Simulation summary

Calculations on the (110) surface of antifluorite Mg2Ge in Fm-3m (9.0 Å film) with r2SCAN meta-GGA yield a surface energy of 0.86 J/m².
With r2SCAN meta-GGA, we obtain for the (101) surface of Nb3IrPt2 in P4/mmm (10.9 Å film) a surface energy of 2.79 J/m².
With MACE-MPA-0 (machine-learned potential), we obtain for Al₂Y₄O (100) in I4/mmm, #139 (t_film = 6.8 Å) a surface energy of 0.94 J/m².
With PET-MAD-S 1.6 (machine-learned potential), we obtain for TiCuGe (010) in Pnma, #62 (t_film = 7.6 Å) a surface energy of 1.99 J/m².
With HSE06 hybrid DFT, we obtain for AgCoY₄ (001) in C2/c, #15 (t_film = 11.6 Å) (remark: doubtful: it includes the strain energy of another functional's geometry) a surface energy of 1.17 J/m².
Calculations on BeSrAsH (11-20) in P3m1, #156 (t_film = 9.9 Å) with DFT-LDA (remark: doubtful: it includes the strain energy of another functional's geometry) yield a surface energy of 1.02 J/m².
Calculations on the (100) surface of TaVGe in P4/nmm (5.4 Å film) with GGA-PBEsol yield a surface energy of 2.70 J/m².
With r2SCAN meta-GGA, we obtain for the (10-10) surface of Hf3Ti3GeSi2 in P-62m (6.0 Å film) a surface energy of 2.59 J/m².
With HSE06 hybrid DFT, we obtain for Sn₆AsTe₃S₂ (010) in C2/m, #12 (t_film = 12.7 Å) (remark: doubtful: it includes the strain energy of another functional's geometry) a surface energy of 0.13 J/m².
With PET-MAD-S 1.6 (machine-learned potential), we obtain for CuCs₅Sb₂ (11-20) in R-3m, #166 (t_film = 6.3 Å) a surface energy of 0.18 J/m².
With DFT-LDA, we obtain for Ga₂Au₂ScY (11-20) in P-3m1, #164 (t_film = 8.8 Å) (remark: doubtful: it includes the strain energy of another functional's geometry) a surface energy of 1.71 J/m².
Calculations on full-Heusler SnPd₂Sc (110) (t_film = 9.2 Å) with HSE06 hybrid DFT (remark: doubtful: it includes the strain energy of another functional's geometry) yield a surface energy of 1.26 J/m².
Calculations on ZnCo₂Si (110) in P4/mmm, #123 (t_film = 3.8 Å) with GGA-PBEsol yield a surface energy of 2.30 J/m².
Calculations on Sn₄CdTe₅ (110) in I4/mmm, #139 (t_film = 9.4 Å) with r2SCAN meta-GGA yield a surface energy of 0.23 J/m².
Calculations on ZnMn₂C (11-20) in R3m, #160 (t_film = 8.4 Å) with MACE-MPA-0 (machine-learned potential) yield a surface energy of 2.05 J/m².
Calculations on SnZr₄C₂Se (11-20) in P-6m2, #187 (t_film = 8.5 Å) with r2SCAN meta-GGA yield a surface energy of 1.97 J/m².
With GGA-PBEsol, we obtain for NiSrGe₂ (001) in Cmcm, #63 (t_film = 8.3 Å) a surface energy of 1.03 J/m².
Calculations on CdCu₂GeS₃Te (010) in Cm, #8 (t_film = 15.8 Å) with GGA-PBEsol yield a surface energy of 0.50 J/m².
Calculations on InNi₈ (110) in I4/mmm, #139 (t_film = 10.7 Å) with GGA-PBEsol yield a surface energy of 2.76 J/m².
Calculations on the (11-20) surface of LaScSe2 in R-3m (4.0 Å film) with DFT-LDA (remark: doubtful: it includes the strain energy of another functional's geometry) yield a surface energy of 0.99 J/m².
With HSE06 hybrid DFT, we obtain for Mo₂WO₆ (100) in P4₂/mnm, #136 (t_film = 4.9 Å) (remark: doubtful: it includes the strain energy of another functional's geometry) a surface energy of 1.51 J/m².
Calculations on the (010) surface of tristrontium diarsenide (Sr₃As₂) in Immm, #71 (t_film = 6.0 Å) with sX-LDA (remark: doubtful: it includes the strain energy of another functional's geometry) yield a surface energy of 0.44 J/m².
With EAM (force field), we obtain for Ag₃Pt₂ (10-11) in R-3m, #166 (t_film = 7.2 Å) a surface energy of 1.60 J/m².
With GGA-PBEsol, we obtain for Ni₂RhSc₃ (110) in P4/mmm, #123 (t_film = 4.4 Å) a surface energy of 1.46 J/m².
With GGA-PBEsol, we obtain for the (100) surface of antimony oxysulfide (Sb₂OS₂) in Cmc2₁, #36 (t_film = 3.9 Å) a surface energy of 0.22 J/m².
Calculations on the (010) surface of Rb3LuF6 in C2/m (6.6 Å film) with GGA-PBEsol yield a surface energy of 0.23 J/m².
With PET-MAD-S 1.6 (machine-learned potential), we obtain for Rh₃V₂ (001) in Immm, #71 (t_film = 13.7 Å) a surface energy of 2.19 J/m².
Calculations on CoScCs₂Br₆ (10-10) in P-3m1, #164 (t_film = 19.7 Å) with r2SCAN meta-GGA yield a surface energy of 0.12 J/m².
With HISS, we obtain for the (110) surface of Fe5Co3Pt2 in P4/mmm (7.7 Å film) (remark: doubtful: it includes the strain energy of another functional's geometry) a surface energy of 2.24 J/m².
Calculations on Al₂MoTi₃ (10-10) in P-3m1, #164 (t_film = 7.7 Å) with r2SCAN meta-GGA yield a surface energy of 2.41 J/m².
Calculations on Zr₆N₅ (110) in C2/m, #12 (t_film = 13.9 Å) with HISS (remark: doubtful: it includes the strain energy of another functional's geometry) yield a surface energy of 2.42 J/m².
Calculations on InAg₂Zr (110) in P4mm, #99 (t_film = 6.8 Å) with HSE06 hybrid DFT (remark: doubtful: it includes the strain energy of another functional's geometry) yield a surface energy of 1.12 J/m².